Simulation summary

Formula; System; Method; Remark; Transition level below conduction band (+1/-1) [eV]; Transition level above valence band (+1/-1) [eV]
N_O in low-density a-InGaZnO4 (5.24 g/cm³); original O-site coordination: Ga, Zn and In at 1.82, 1.90 and 2.11 Å, respectively; HISS; "a learned potential made the glass; not checked against measurements, and a related check on crystals missed; one site in one model; includes a lasting rearrangement of the glass"; 1.61; 1.94